Computed values

Compound  Space group  System  Method  Result
ordered GeS0.5Se0.5  -  ultrathin sheet, +4% biaxial strain in its plane  HSEsol  conduction band minimum below the vacuum level 3.5 eV
In2GaPSb2  P3m1  -  optB86b-vdW  volume per atom 30 Å^3/atom